When MgSnP2 (I-42d) is calculated with DFT (PBE), the ω_max(Γ) of the simulation cell is 349.5 1/cm.